CaPt2Sn4 (Pnma) by r2SCAN meta-GGA => formation energy per atom -0.6 eV per atom
Ca2Ni3RhGa4 (P-4m2) by r2SCAN meta-GGA => V/N 17 Å^3/atom
Mg4AgAu (C2/m) by r2SCAN meta-GGA => spectral reflectance R(λ) at 450 nm 79 %, spectral reflectance R(λ) at 550 nm 77 %, spectral reflectance R(λ) at 633 nm 76 %, spectral reflectance R(λ) at 650 nm 76 %
RbMgVCl6 (C2) by r2SCAN+U+rVV10 => effective electron mass at 2° to the a* axis 6.6 m_e, effective electron mass in the b direction 9.7 m_e
TiFe4Al3 (P4/mmm) by r2SCAN meta-GGA => maximum sphere-projected spin moment 2.15 μ_B
Be2GeSiN4 (I-4) by r2SCAN meta-GGA => nitrogen 2p occupation number per atom 4.3, DOS-weighted average of E − E_VBM over occupied N 2p states -2.94 eV
Rb2CoVS4 (Fddd) by r2SCAN+rVV10 => V/N 26 Å^3/atom
KCa2ReN4 (Pmn21) by r2SCAN meta-GGA => electron DOS mass mde 4.9 m_e, 300 K effective density of conduction-band states NC 2.7e+20 cm⁻³, energy of the next conduction band above the lowest one 0.00 eV, effective hole mass 9.2 m_e, density of states effective mass of holes 10 m_e, effective valence band density of states (300 K) 8e+20 cm⁻³
CsHgInF6 (Imma) by r2SCAN meta-GGA => distance to the convex hull 27 meV atom⁻¹, atomisation energy per atom 3.45 eV per atom, density ρ 5.36 g/cm³, heat of formation with spin-orbit effects included -2.465 eV per atom
C18H16N2S3 (C2/c) by r2SCAN+rVV10 => mh* along c 6.5 m_e
Ba3MnFe2O8 (P-3m1) by r2SCAN+U shifted to the HSE06 gap => refractive index perpendicular to the c axis at 589 nm 2.65, RI at 589 nm (along c) 2.79
Li3Pu3VS8 (R-3m) by r2SCAN meta-GGA => nearest-neighbour bond length d(V–S) 2.50 angstrom, nearest-neighbour bond length d(Li–S) 2.69 angstrom, nearest-neighbour bond length d(Pu–S) 2.74 angstrom
KSn2Cl5 (I4/mcm) by r2SCAN+rVV10 => conduction-band effective mass 0.56 m_e
Fe2ScOsO8 (Cmmm) by r2SCAN+U shifted to the HSE06 gap => zero-frequency electronic refractive index 3.04, optical dielectric constant 9.25, refractive index at 589 nm 3.30, Δn (long-wavelength limit) 0.491, birefringence (λ = 589 nm) 0.215, absorption threshold for vertical transitions at α = 1 μm⁻¹ 1.44 eV
Ba2Zn5Al3 (P-4m2) by r2SCAN meta-GGA => hyperbolic bandwidth 0.00 eV, absorptive part ε2 of the interband dielectric function averaged from 800 to 2500 nm 33
ScMgPdGa (F-43m) by r2SCAN meta-GGA (remark: metallic, and in good metals electrons carry most of the heat) => B/G ratio 2.62, longitudinal acoustic velocity 4.90 km s⁻¹, shear wave velocity 2.47 km s⁻¹, vm 2.77 km s⁻¹, characteristic Debye temperature Θ 318 K, amorphous limit of the lattice thermal conductivity 0.82 W/(m·K)
Y2InS (R-3m) by r2SCAN+rVV10 => sulfur 3p occupation number per atom 4.6, normalized first moment of the occupied S 3p projected density of states about EF -5.25 eV
Rb2OsF6 (P-3m1) by r2SCAN meta-GGA => electron DOS mass mde 32 m_e, 300 K effective density of conduction-band states NC 4.6e+21 cm⁻³, energy distance to the next-lowest conduction band with the same spin orientation 0.03 eV, effective hole mass 17 m_e, density of states effective mass of holes 19 m_e, effective valence band density of states (300 K) 2.1e+21 cm⁻³
TiPt7Si2 (I4/mmm) by r2SCAN meta-GGA => CIELAB lightness L* 82, CIE a* 0.00, b* coordinate in CIELAB colour space 2, C* (CIELAB color) 2
C4H8B8N2 (C2/c) by r2SCAN+rVV10 => nearest-neighbour bond length d(C–N) 1.15 angstrom, nearest-neighbour bond length d(H–B) 1.18 angstrom, smallest carbon–carbon separation d_min 1.42 angstrom
Ni6In2AlSn3 (Pmm2) by r2SCAN meta-GGA => spectral position of the reflectivity minimum 420 nm, reflectivity at the bottom of the spectral dip 36 %
ZnNi3O7 (R-3) by HSE06 hybrid DFT => calculated band gap 2.7 eV
Ti5PtSb3 (P63/mcm) by r2SCAN meta-GGA => 400–700 nm absorption cross section per volume of a sphere in water in the small-particle limit 15 μm²/μm³, 700–1350 nm absorption cross section per volume of a sphere in water in the small-particle limit 4.7 μm²/μm³
Ba4Ag2N (I4/mmm) by r2SCAN meta-GGA => avg. Bader charge (Ba) 1.16 e, avg. Bader charge (Ag) -1.39 e, avg. Bader charge (N) -1.87 e
La2NiZn5 (Cmcm) by r2SCAN meta-GGA => CIELAB lightness L* 82, CIE a* 0.00, b* coordinate in CIELAB colour space 3, C* (CIELAB color) 3
Ta4C2N (R-3m) by r2SCAN meta-GGA => DOS at EF 0.29 per eV per atom
GaTi3VSe8 (R3m) by r2SCAN meta-GGA => B/G ratio 1.65, longitudinal acoustic velocity 4.47 km s⁻¹, shear wave velocity 2.59 km s⁻¹, vm 2.87 km s⁻¹, characteristic Debye temperature Θ 305 K, amorphous limit of the lattice thermal conductivity 0.69 W/(m·K)
Ti3Cu3Ga2 (Pmmm) by r2SCAN meta-GGA => DOS at EF 0.50 per eV per atom
V3Rh6Ga (P21/m) by r2SCAN meta-GGA => formation energy per atom -0.5 eV per atom
MnPd3 (I4/mmm) by r2SCAN meta-GGA => spectral reflectance R(λ) at 450 nm 62 %, spectral reflectance R(λ) at 550 nm 60 %, spectral reflectance R(λ) at 633 nm 59 %, spectral reflectance R(λ) at 650 nm 59 %
MnRhCuZn (I-4m2) by r2SCAN meta-GGA => maximum sphere-projected spin moment 3.83 μ_B
Lu2Mo3O12 (P-421m) by r2SCAN meta-GGA => elastic constant C11 122 GPa, elastic constant C12 50.4 GPa, elastic constant C13 42.9 GPa, elastic constant C33 124 GPa, elastic constant C44 33.1 GPa, elastic constant C66 40.1 GPa